PBEsol run on V2WSi6 (C222), neutral antisite vanadium on the silicon sublattice (10-fold site), supercell of 36 atoms finished: average DOS within approximately ±0.4 eV of the Fermi level = 0.428 states/eV per atom
HSE06 run on TaVMoRu (P4mm), Ti_Mo, 1 out of 8 finished: average DOS within approximately ±0.4 eV of the Fermi level = 0.388 states/eV per atom
r²SCAN+rVV10 run on YPdBC (P4/nmm), neutral Pd_Y, supercell of 32 atoms finished: average DOS within approximately ±0.4 eV of the Fermi level = 0.218 states/eV per atom
mBEEF run on Cs2InCrI6 (Fm-3m), neutral Va_In, supercell of 40 atoms (remark: not the ground state; doubtful: the moment doesn't fit the electron count, so bands are partly filled on this k-mesh) finished: net μ_spin per cell = 12.25 μB, maximum spin magnetic moment on a single atom = 3.363 μB
HSE12 run on Au4In2Sb (R-3m), (11-20)-oriented surface, thickness t = 5.4 Å finished: calculated band gap = 0.00 eV
HISS run on LaNiRuGe2 (I-4m2), (1 0 0)-oriented surface, thickness t = 8.1 Å finished: calculated band gap = 0.00 eV
PBEsol run on Zn2SiO4 (I-42m), (1 0 0)-oriented surface, thickness t = 11.8 Å finished: surface energy σ = 0.89 J m-2
BEEF-vdW run on HfZrIr4Zn2 (P4/mmm), neutral Va_Zr, 32-atom host supercell, chemical potentials taken from the elemental phases (remark: doubtful: it includes the strain energy of another functional's geometry) finished: formation enthalpy = 4.30 eV
HSEsol run on Hf4InSn (P4/mcc), (1 0 1)-oriented surface, thickness t = 8.6 Å finished: average DOS within approximately ±0.2 eV of the Fermi level = 0.548 states/eV per atom
HSE06 run on NbIr5Ga4 (P4/mmm), (1 1 0)-oriented surface, thickness t = 4.2 Å finished: calculated band gap = 0.00 eV
r²SCAN run on NbRuRhAl, (110) thin film, ca. 8 Å thick, outermost aluminum exchanged for copper finished: average DOS within approximately ±0.2 eV of the Fermi level = 0.663 states/eV per atom
HSE06 run on Sc4InAl2N7 (Cm), neutral Sc vacancy (site 4 of 4), 42-atom cell finished: calculated largest spacing between adjacent energy levels near the Fermi level = 1.520 eV, calculated gap between the highest occupied and lowest unoccupied levels = 0.000 eV, maximum spin magnetic moment on a single atom = 0.591 μB
HSE06 run on Pd12In3Sb (P4/mmm), neutral Va_Pd (site 1 of 5), supercell of 32 atoms finished: average DOS within approximately ±0.4 eV of the Fermi level = 0.344 states/eV per atom
HSE06 run on ZrAuZn4 (P6/mmm), Hf_Zr, 1 out of 6 finished: average DOS within approximately ±0.4 eV of the Fermi level = 0.327 states/eV per atom
r²SCAN run on B2PSb (R3m) finished: unit-cell parameter a = 3.469 angstrom, cell length c = 17.08 angstrom
MACE-MPA-0 (machine-learned potential) run on ScSeS (P21) finished: E_form = -1.45 eV atom⁻¹